First-principles data

Compound & Case & Theory & Remark & E$_B$(Hf 4f7/2) (adsorbate-free surface E$_{vac}$ = 0, calibrated to one experimental line) [eV] \\
\hline
hydroxyl-covered monoclinic HfO$_2$(-111) with OH densities of 2.3 nm⁻² (terminal) and 2.3 nm⁻² (bridging) & surface Hf atom (bonded to 6 O, and to Cl of the adsorbate; 1.7 Å below the adsorbate-free surface's top heavy atom) beside reacted SiH3Cl (split into SiH3 (on Hf and O) and Cl (on Hf)), adsorbed at an areal density of 0.76/nm² & PBEsol ΔSCF on r2SCAN+rVV10 geometries & its lab check passed, but had no case like this; its calibration, in a metal, may not carry over; other products may be lower; less sure for a transition metal in a compound & 21.06 \\